Calculated properties

compound & space group & case & theory & remark & result \\
\hline
hexagonal lanthanum sesquioxide & No. 164 & La monovacancy neighboring interstitial H, charge -2 & DFT (r2SCAN) & such values missed their lab check, which had only other elements & initial-state La 3d core-level binding-energy shift relative to the perfect crystal, averaged over 3 atoms 3.5 Å from the defect center -0.08 eV; initial-state La 3d core-level binding energy shift relative to the pristine crystal for an atom 3.6 Å from the defect center -0.07 eV; initial-state La 3d core-level binding energy shift relative to the pristine crystal for an atom 4.0 Å from the defect center 0.00 eV; initial-state La 3d core-level binding energy shift relative to the pristine crystal for an atom 5.4 Å from the defect center -0.44 eV \\
gallium-doped SiGe (F-43m) with a dopant concentration of 2.2×10²⁰ atoms/cm³ (0.926% of the germanium replaced) & - & ordered alloy, periodic array of neutral dopants, at the undoped r2SCAN lattice, no spin-orbit coupling & TASK on r2SCAN geometries & the same calculation in HSE06 missed its lab check & conductivity effective mass of the undoped host with the same number of holes in the rigid-band model 0.264 mₑ; unscreened intraband plasma energy ħω_p of the dopant-free host with the Fermi level rigidly shifted to the same hole density 1.07 eV \\
dehydrated a-SiO2 (strained, exposed Si sites, 1.4 free OH nm⁻²) & - & surface Si atom (bonded to 3 O, and to O of the adsorbate; 1.2 Å below the adsorbate-free surface's top heavy atom) beside reacted iPrOH (split into C3H7O (on Si) and H (on O)), coverage 0.69 per nm² & r2SCAN+rVV10 & one small patch, and a learned potential made the glass; the surface is metastable, as it has a lower form; other products may be lower & shortest Si–O bond 1.62 Å; d_max(Si–O) 1.66 Å; silicon–oxygen bond distance to the adsorbate 1.62 Å \\
unsupported 6-cation-layer Hf0.5Zr0.5O2 (-111) slab cleaved from the monoclinic P21/c phase & - & Hf and Zr in alternate planes, bare, doped with 1 Ti for Hf per 44 Å² cell, dopants in the second cation layer & LDA on r2SCAN+rVV10 geometries & not checked against measurements & energy of solution of rutile TiO2 with formation of monoclinic HfO2 0.373 eV per Ti; change in vacuum-level discontinuity on dopant incorporation (surface near the dopants minus remote surface) 0.06 eV \\
wolfram & No. 229 & interstitial N, under 1 bar of N2, if no compound forms & DFT (r2SCAN) & this method missed its lab check on heats of solution & log10 of the equilibrium concentration of dissolved N in atoms per host atom at 100 °C -24.3; log10 of the equilibrium concentration of dissolved N in atoms per host atom at 400 °C -15.2; log10 of the equilibrium concentration of dissolved N in atoms per host atom at 800 °C -11.0 \\
BCl/Mo(110) & - & - & rev-vdW-DF2 & - & d_min(B–Mo), adsorbate B to surface Mo 2.20 Å; adsorbate B–Cl bond length 1.77 Å \\
a-SiBCN containing 8 at.% H (Si28B24N54C8H10 cell) & - & one NH3 molecule, at one cell's bottleneck, in a ring of 4 Si, 5 B and 9 N atoms, centred 1.65 Å from the nearest atom of the undisturbed glass, closest contact N to H 1.84 Å & PBE0-D3(BJ) on r2SCAN+rVV10 geometries & not checked against measurements; the glass is a bond-switching model; for the intact gas, which may also react with the glass; a lower path may be missing & activation energy of permeability (peak of the lowest-barrier path across the glass, gas-phase reference) 0.16 eV; diffusion barrier (highest point on the lowest-barrier path through the glass, relative to the lowest-energy site) 1.54 eV \\
Si0.25Ge0.75(001) 2×1 surface with spectator H adatoms away from the reaction site & - & reaction Si2H6(g) → SiH3* + SiH3* (dissociative adsorption) at the two atoms of one dimer (bare Si and bare Si), 2.51 nm² cell & HSE06-D3(BJ)//r2SCAN+rVV10 with a ωB97M-V cluster correction & r2SCAN+rVV10 missed its lab check on barriers; one random arrangement of the alloy & barrier height referenced to the adsorbed state 0.74 eV; relative energy of the transition state (zero = separated reactants) 0.17 eV; reverse barrier 2.93 eV; maximum uphill energy along the reaction pathway, from any state to any later one 0.74 eV \\
boron monophosphide & No. 216 & full 60° dislocation, Burgers vector 1/2⟨110⟩, line along ⟨110⟩, glide plane (111), core structure: glide set, with a 5/7 ring and a single period, dipole array with cores 16 Å apart & DFT (r2SCAN) & the same calculation in HSE06 missed its lab check; the cell has little or no gap, so it may not be converged; bands overlap or are partly filled & E_HOMO − E_VBM(bulk) over both dislocation cores, with bulk Eg = 1.42 eV 0.66 eV; E_LUMO − E_VBM(bulk), lowest over both cores (bulk Eg = 1.42 eV) 0.72 eV \\
amorphous 1:4:1 indium-gallium-zinc oxide & - & O atom (of a hydroxyl; neighbours Ga at 1.86 Å (which has 4 O), Ga at 1.96 Å (5 O); H at 0.989 Å; 0.99 Å from the defect) at interstitial H (charge -1; as a hydroxyl; nearest metals Ga at 2.4 Å, Ga at 2.4 Å, Ga at 2.4 Å, Ga at 2.5 Å and Ga at 2.8 Å) & LAK ΔSCF on r2SCAN geometries & a learned potential made the glass; it may ionize in a larger cell; metals trap two of the electrons, and in HSE06 such forms are almost never as stable as charge +1; without the cell's charged background, about 0.2 eV higher per unit of positive charge & EB(O 1s) − ⟨EB(O 1s, defect-free film)⟩ 1.43 eV \\
formation of [Co(C3H4N2)(H2O)5]³⁺ from [Co(H2O)6]³⁺ and C3H4N2 in water with loss of H2O & - & ligand, in any protonation state: imidazole & r2SCAN-D4/SMD//B3LYP-D4 with no outer waters & the same calculation in ωB97M-V/SMD missed its lab check; the method's mean absolute error on like measurements is 8.8 log units; a ligand is largely a radical, so the oxidation state is only formal; a species may have a lower form & binding constant expressed as log10 K at 25 °C 3.8 \\
fcc Ir(100) with one adsorbed O atom per cell & - & 118 Å² surface cell & PBEsol + Boltzmann transport & the same calculation in r2SCAN missed its lab check & diffuse scattering fraction 1 - p (0 for specular scattering) 0.438; (ρ_film − ρ0)·t/2 for a thick film with two identical surfaces 3.22 μΩ cm nm; effective diffuse-scattering area per defect 20.7 Å²; added resistivity × thickness versus the clean surface, scaled to one defect per nm² 1.52 μΩ cm nm \\
polar orthorhombic (Pca21) HfO2 with Ce on 6.25% of the cation sites & - & (111) film at -2% biaxial strain, one quasi-random Hf30Ce2O64 cell, single domain, axis 1 the long one and 3 along the polarization as counted from fluorite & DFT (r2SCAN) & not checked against measurements & e33 piezoelectric coefficient -1.58 C/m2; e31 piezoelectric coefficient -1.38 C/m2; e32 piezoelectric coefficient -1.48 C/m2; e15 piezoelectric coefficient -0.14 C/m2; e24 piezoelectric coefficient 0.70 C/m2 \\
the reaction Ti(CH2)Cl3* → TiCl3* + CH2* on N/Ti-terminated TiN(100) & - & - & r2SCAN+rVV10//rev-vdW-DF2 & this method puts whole depositions too far uphill & ΔE of reaction with adsorbates at infinite separation 1.67 eV \\
atomic H/Cu(111), clean surface & - & coverage 1.14 per nm² & RPBE & - & d_min(H_ads-Cu_surf) 1.75 Å \\
Al2O3 (amorphous, 7.2 surface F per nm²) & - & O atom (bonded to C, and to Al of the surface) of intact adsorbed HCOOH, coverage 0.90 per nm² & HSE06 ΔSCF on r2SCAN+rVV10 geometries & its lab check passed, but had no case like this; one small patch, and a learned potential made the glass; the surface is metastable, as it has a lower form & O 1s core ionization energy (relative to the vacuum level of the surface with no adsorbate, calibrated using one experimental peak) 540.49 eV; O 1s chemical shift referenced to the substrate's own O 1s line 2.78 eV \\